Calculations on Tl3CeDy2S6 [C2/m] with r2SCAN+rVV10 yield a volume of 26.4 Å3/atom.